Simulation summary

| compound | case | functional | result |
|---|---|---|---|
| aqueous-phase [Cu(C₂H₈N₂)(OH)] | distorted T-shaped, singlet, ligand bound by 2 amine N; ligand, in any protonation state: ethylenediamine | B3LYP-D4/C-PCM with no outer waters | shortest bond length from Cu to the ligand's amine N 1.979 Å; longest bond length from Cu to the ligand's amine N 2.418 Å; bond length from Cu to hydroxide 1.886 Å |
| [Cu(C₂H₈N₂)(H₂O)₃]²⁺ in aqueous solution | square pyramidal, doublet, ligand bound by 2 amine N; ligand, in any protonation state: ethylenediamine | B3LYP-D4/C-PCM with no outer waters | shortest bond length from Cu to the ligand's amine N 2.013 Å; longest bond length from Cu to the ligand's amine N 2.023 Å; shortest bond length from Cu to water 2.039 Å; longest bond length from Cu to water 2.278 Å |